| Formula | Symmetry | System | Functional | Remark | Result | experiment |
|---|---|---|---|---|---|---|
| Al2AsIn4N5 | Cm | neutral As-on-In antisite (site 3 of 4), 36-site supercell | MS1 | - | near-Fermi-level density of states (DOS, window half-width ≈ 0.4 eV) 0.088 states/eV per atom | - |
| AsO8PScV | Cm | - | revPBE0 | - | total magnetic moment per atom 0.17 μ_B/atom | - |
| MgSc2Sn2 | P4/mbm | - | DFT (PBEsol) | - | reflectance at 589 nm 46.90 %; optical constant n at 589 nm 2.829; 589 nm extinction coefficient 2.579; optical constant n at 193 nm 0.919; 193 nm extinction coefficient 2.368 | - |
| (100)-oriented Ni2PdTi2 surface | P4/mbm | film 6.7 angstroms in thickness | MACE-MPA-0 (machine-learned potential) | - | surface energy per unit area 2.04 J m⁻² | - |
| Cs2I6ScTl | R-3 | Br-for-I substitution, on 1 of 18 sublattice sites | MACE-MPA-0 (machine-learned potential) | - | substitution energy -0.64 eV | - |
| Cu6NiZn | P4/mmm | Pt-for-Cu substitution (site 1 of 2), on 1 of 24 sublattice sites | PET-MAD-S 1.6 (machine-learned potential) | - | substitution energy -0.55 eV | - |
| copper(I) tetracyanoborate | P-43m | Se-for-N substitution, doped with 12.5% selenium | DFT (PBEsol) | - | net spin magnetization integrated over the cell 1 Bohr magnetons; largest single-site spin moment (m_max) 0.323 Bohr magnetons | - |
| (010)-oriented P6Sc5Zr surface | C2/m | film 5.6 angstroms in thickness | BEEF-vdW | - | workfunction 4.18 eV | - |
| B2Mo5P | Fmmm | S-for-P substitution, on 1 of 4 sublattice sites | r²SCAN+SOC | doubtful: it includes the strain energy of another functional's geometry | substitution energy 1.44 eV | - |
| Y3Sc3AsS5 | Cm | - | DFT (PBEsol) | - | heat of formation -1.98 eV per atom | - |
| tin disulfide | I4_1/amd | Ru-for-Sn substitution, on 1 of 8 sublattice sites | HSEsol | doubtful: the cell isn't fully relaxed | computed largest eigenvalue gap in the neighborhood of the Fermi level 0.685 eV; computed highest occupied to lowest unoccupied eigenvalue gap 0.681 eV; net spin magnetization integrated over the cell 2 Bohr magnetons; largest single-site spin moment (m_max) 1.344 Bohr magnetons | undoped SnS2 (hexagonal, P-3m1): band gap 2.3 eV |
| ordered LaPd2Ga1.5Al0.5 | C222 | Ni-for-Pd substitution (site 1 of 3), on 1 of 12 sublattice sites | DFT (PBEsol) | - | substitution energy 0.72 eV | - |
| PbBi2SnO6 | R-3 | neutral Sn-on-Pb antisite, 40-atom cell, from the pure elements | AM05 | - | E_f 0.23 eV | - |
| ordered Sn0.5Ge1.5C | P3m1 | - | r²SCAN+D3(BJ) | - | near-Fermi-level density of states (DOS, window half-width ≈ 0.4 eV) 0.135 states/eV per atom | - |
| ordered W0.5Mo0.5S0.5Se1.5 | P2_1/m | neutral W-on-Mo antisite, 24-site supercell | DD-RSH-CAM | - | computed largest eigenvalue gap in the neighborhood of the Fermi level 1.488 eV; computed highest occupied to lowest unoccupied eigenvalue gap 1.488 eV | - |
| Au3GaLa2Zn4 | P-4m2 | neutral Au vacancy defect (4-fold site), 30-site supercell | r²SCAN+SOC | - | near-Fermi-level density of states (DOS, window half-width ≈ 0.4 eV) 0.557 states/eV per atom | - |
| (11-20)-oriented C3NTi3V surface | R3m | film 6.0 angstroms in thickness | MS-B86bl | - | workfunction 3.50 eV | - |
| famatinite (Cu3S4Sb) | - | Re-for-Cu substitution (site 1 of 2), on 1 of 12 sublattice sites | HSE06 hybrid DFT | doubtful: it includes the strain energy of another functional's geometry | substitution energy 2.28 eV | - |
| Pd4YZn8 | C2/m | - | HSEsol | - | near-Fermi-level density of states (DOS, window half-width ≈ 0.4 eV) 0.365 states/eV per atom | - |
| (010)-oriented magnesium telluride surface | Pmmn | film 14.0 angstroms in thickness | PET-OMat-S (machine-learned potential) | - | surface energy per unit area 0.22 J m⁻² | - |
| Hf2ZrTi2S10 | P-3m1 | - | rVV10 | - | computed largest eigenvalue gap in the neighborhood of the Fermi level 0.318 eV; computed highest occupied to lowest unoccupied eigenvalue gap 0.318 eV | - |
| (110)-oriented perite BiClO2Pb surface | - | film 15.3 angstroms in thickness | HSE06 hybrid DFT | - | surface energy per unit area 0.33 J m⁻² | - |
| Al2CuHf2Ni3 | P3m1 | neutral Al-on-Ni antisite (next to 3 Al, 4 Hf and 4 Ni), 32-site supercell | DFT-LDA | - | near-Fermi-level density of states (DOS, window half-width ≈ 0.4 eV) 0.522 states/eV per atom | - |
| BiSe6Sn5 | C2/m | - | PET-OMat-S (machine-learned potential) | without LO-TO splitting | top zone-centre optical mode 130 cm⁻¹ | - |
| As3SiTi2 | P-4m2 | Ta-for-Ti substitution, on 1 of 8 sublattice sites | HSE06 hybrid DFT | - | near-Fermi-level density of states (DOS, window half-width ≈ 0.4 eV) 0.260 states/eV per atom | - |
| Ge2PtRuZr2 | Pmc2_1 | - | r2SCAN meta-GGA | - | mean nearest-neighbour (NN) distance of platinum for a coordination number of 4 2.572 angstrom | - |
| IrRuS4 | P2_1/c | - | r2SCAN meta-GGA | - | heat of formation -0.57 eV per atom | - |
| Zr3PtNi2Zn3 | P-62m | (10-10) surface, 12.0 Å film | r²SCAN+rVV10 | - | surface energy per unit area 2.44 J m⁻² | - |
| TiNbRu6 | P4/mmm | neutral Ru vacancy (next to 4 Nb and 8 Ru), 32-atom cell | DFT (PBEsol) | - | near-Fermi-level density of states (DOS, window half-width ≈ 0.4 eV) 1.160 states/eV per atom | - |
| ordered Sr0.5Ca0.5Pt3Ga2 | P6/mmm | - | r2SCAN meta-GGA | - | B_0 146 GPa | - |
| L10 IrV | P4/mmm | - | MS-B86bl | - | near-Fermi-level density of states (DOS, window half-width ≈ 0.4 eV) 1.025 states/eV per atom | - |
| (10-11)-oriented Al3Co2 surface | R-3m | film 7.1 angstroms in thickness | r²SCAN+rVV10 | - | total magnetic moment per atom 0.55 μ_B/atom | - |